Simulation summary

| crystal | case | method | remark | result |
|---|---|---|---|---|
| GaN | Mg substituting for Ga neighboring Mg substituting for Ga, most favourable atomic arrangement for each defect charge | HSEsol | the pair may not be bound; not checked against measurements | lowest principal value of the elastic dipole (positive if it expands the crystal) (charge -2, Fermi level at the valence band top) 7.7 eV; middle principal value of the elastic dipole (positive if it expands the crystal) (charge -2, Fermi level at the valence band top) 7.9 eV; highest principal value of the elastic dipole (positive if it expands the crystal) (charge -2, Fermi level at the valence band top) 10.6 eV |
| zinc-blende ZnS(110) with 1 ML of H2S (one per surface Zn), one-third dissociated into SH and H | band of the bend of SH bonded to three Zn (the lower in wavenumber of 2 such; one mode per cell) at the reacting site before the step S-H* + HfCl4 → S-HfCl3* + HCl, supercell cross-section 1.2 nm² | DFT-PBEsol | not checked against measurements | infrared intensity (per cell, field normal to the surface) 5.7 km/mol |